DFT results

compound & method & remark & activation energy from the adsorbed reactant [eV] \\
\hline
the reaction AlFI* → AlF* + I* on Al-terminated Al3Ti(110) & rev-vdW-DF2 & this method missed its lab check; the top lies below the separated reactants or products & 0.23 \\